Calculated properties

Pt8Co (I4/mmm, No. 139), (001) biaxial strain, ε = -0.75% | HSE03 | density of states within about 0.2 eV of the Fermi energy: 0.697 states/eV per atom | spin polarisation near the Fermi level: 2.54 % | highest spin moment of any atom: 2.523 μ_B | energy difference ΔE with respect to the unstrained lattice: 1.306 meV/atom | ⟨σ∥⟩ (tension positive): -1.933 GPa
Au3LiNa2C6 (R32, No. 155) | r²SCAN | V/N: 19 Å^3/atom
Pt2Te (P63/mmc), +4.5% uniaxial strain along [1-100], other dimensions held | r²SCAN | calculated E_gap: 0.0 eV
CuRu (Pmma, No. 51) | PBEsol | calculated E_gap: 0.0 eV
CrAu2Pd (P4/mmm) | MACE-MPA-0 (machine-learned potential) | E_f: 0.0 eV/atom
Al2Ta3Ti3C4 (P-3m1, No. 164) | optB88-vdW | V/N: 13 Å^3/atom
SnZnK2SeTe3 (Cm, No. 8) | HISS | V/N: 35 Å^3/atom
CdIn2SiAsP3 (Cm) | PBEsol | aggregate compressional wave velocity VP: 4.950 km s⁻¹ | polycrystalline shear wave velocity: 2.678 km s⁻¹ | elastic Debye temperature θD: 309.6 K
B2NAs (P-4m2, No. 115), at 7.5 GPa | r²SCAN | lowest optical-branch frequency at the BZ center (negative for an imaginary mode): 329.3 1/cm
CrAuS2 (R-3m, No. 166), (10-10) biaxial strain, ε = +2% | PBEsol | total magnetic moment per atom: 0.0 μ_B/atom
Cu2Ni3La (P6/mmm, No. 191), under biaxial strain of +2.4% in the (0001) plane, other dimensions fixed | PET-OMat-S (machine-learned potential) (remark: without LO-TO splitting) | ω_max(Γ): 267 1/cm
TaAgPtPd (I-4m2) | PBEsol | elastic stiffness c13: 192.9 GPa | elastic stiffness c33: 309.1 GPa | elastic stiffness c44: 105.4 GPa | isotropically averaged Drude plasma energy: 3.844 eV | bare in-plane plasma frequency ωp,ab: 4.463 eV | c-axis unscreened plasma energy: 2.119 eV
AlGaZn2Sc (Imm2, No. 44), lattice parameters set to LaZn2GaAl values | r²SCAN | lowest optical-branch frequency at the BZ center (negative for an imaginary mode): 48.06 1/cm
ordered CdS0.25Se0.75 (Pmn21, No. 31) | HSE06 | unit cell dimension a: 8.604 Å | unit cell dimension b: 7.452 Å | unit-cell edge length c: 7.009 Å | density: 5.311 g cm⁻³ | average nearest-neighbor distance: 2.592 Å | mean Se–neighbor distance (4 nearest neighbors): 2.659 Å
ordered Hf0.2Ti0.8S0.8Se1.2 (P3m1, No. 156) | rVV10 | density of states within about 0.4 eV of the Fermi energy: 0.390 states/eV per atom | Voigt–Reuss–Hill shear modulus: 23.01 GPa | VRH Young's modulus: 57.33 GPa | elastic stiffness c11: 111.9 GPa | elastic stiffness c12: 25.45 GPa | elastic stiffness c13: 16.32 GPa
CoAsO4 (C2/m, No. 12) | r2SCAN+rVV10 | electron band mass: 1.11 m₀
Zr2As (I4/mmm), at 16 GPa | SOGGA11 | density of states within about 0.2 eV of the Fermi energy: 0.508 states/eV per atom
PtZnF6 (R-3), on the lattice of PtHgF6 | r²SCAN | static k value: 6
Sc3Co6ZnIn2 (C2/m) | r²SCAN (remark: without LO-TO splitting) | ω_max(Γ): 280 1/cm
Pd9V2Ta (P-3m1, No. 164) | r²SCAN | density of states within about 0.4 eV of the Fermi energy: 0.487 states/eV per atom | spin polarisation near the Fermi level: 68.98 % | maximum phonon frequency at Γ (simulation cell): 231.5 1/cm | highest spin moment of any atom: 1.966 μ_B
BiLaCs2S4 (P2/m, No. 10) | SG4 | average high-frequency dielectric constant: 6.043 | orientationally averaged refractive index in the long-wavelength limit: 2.458
ordered BeSe0.75S0.25 (I4mm, No. 107) | r2SCAN+D3(BJ) | V/N: 18 Å^3/atom
Al3PdCo2 (P4/mmm, No. 123) | PBEsol | V/N: 12 Å^3/atom
OsRuFe2P8 (C2/m), +1% uniaxial strain along [001] | HSE06 | V/N: 14 Å^3/atom